clean a-InGaZnO4 slab, In atom (bonded to 3 Cl, and to 2 O of the surface) of intact adsorbed InCl3, surface coverage 0.86 nm⁻² / PBEsol ΔSCF on r2SCAN+rVV10 geometries (remark: its lab check passed, but had no case like this; one small patch, and a learned potential made the glass) / In 3d5/2 relative binding energy (substrate line set to zero): 0.80 eV
hydroxylated α-cristobalite SiO2(101) (single silanols, 4.9 OH/nm²), In atom (in C2H6InO3; bonded to 2 O and C, and to 2 O of the surface) of the adsorbed product of the step O-InMe2* + O3 → O-InMe(OOOMe)* (earlier: InMe3 binds at O-H and loses Me as CH4), surface coverage 0.61 nm⁻² / HSE06 ΔSCF on r2SCAN+rVV10 geometries (remark: not checked against measurements; the product may have lower forms) / ΔBE(In 3d5/2) vs. In bonded to 3 C in InMe3(g): 0.56 eV
pristine bixbyite-type In2O3(111), surface In atom (bonded to 5 O, and to O of the adsorbate; 1.2 Å below the adsorbate-free surface's top heavy atom; one of 2 alike) beside reacted acetic acid (split into C2H3O2 (on In) and H (on O)), surface coverage 0.56 nm⁻² / r2SCAN ΔSCF on r2SCAN+rVV10 geometries (remark: other products may be lower) / In 3d5/2 relative binding energy (substrate line set to zero): 0.18 eV / In 3d5/2 XPS shift due to initial-state effects, measured from the substrate's own peak: 0.03 eV / In 3d5/2 XPS shift due to final-state effects, measured from the substrate's own peak: 0.15 eV
bare InP(110) surface, surface In atom (bonded to 3 P, and to O of the adsorbate; 0.5 Å below the adsorbate-free surface's top heavy atom) beside intact adsorbed MeOH, surface coverage 0.68 nm⁻² / PBEsol ΔSCF on r2SCAN+rVV10 geometries (remark: its lab check passed, but had no case like this) / In 3d5/2 relative binding energy (substrate line set to zero): 0.11 eV